Computed values

the gas-phase dissociation AlMe2(NSi2H6) → AlMe2 + NSi2H6 / B2GP-PLYP-D3(BJ)//ωB97X-D3(BJ) (remark: not checked against measurements) / bond dissociation energy at 0 K: 5.03 eV
dissociation of gaseous IrI(CO)2 into IrI(CO) and CO / r²SCAN-D4//ωB97X-D3(BJ) (remark: not checked against measurements; includes a large, rough spin-orbit shift; a ground state's spin is unsure) / bond dissociation energy at 0 K: 2.85 eV
gas-phase dissociation ReO2(OMe) → ReO2 + OCH3 / PBE0-D3(BJ)//ωB97X-D3(BJ) (remark: not checked against measurements) / bond dissociation energy at 0 K: 4.62 eV
the gas-phase dissociation Si(SiH3)F3 → SiF3 + SiH3 / r²SCAN-D4//ωB97X-D3(BJ) (remark: not checked against measurements) / bond dissociation energy at 0 K: 3.28 eV
the gas-phase dissociation AuMe2 → AuMe + CH3 / CCSD(T)//ωB97X-D3(BJ) (remark: not checked against measurements) / bond dissociation energy at 0 K: 0.98 eV
gas-phase dissociation WF5(NHtBu) → WF5 + NHtBu / B2GP-PLYP-D3(BJ)//ωB97X-D3(BJ) (remark: not checked against measurements) / bond dissociation energy at 0 K: 3.48 eV
vapor-phase elimination of atomic H from CH2BrI to give CHBrI / ωB97M-V//ωB97X-D3(BJ) (remark: not checked against measurements) / bond dissociation energy at 0 K: 4.11 eV
the gas-phase dissociation AlMe(NiPr2) → Al(NiPr2) + CH3 / B2GP-PLYP-D3(BJ)//ωB97X-D3(BJ) (remark: not checked against measurements) / bond dissociation energy at 0 K: 1.61 eV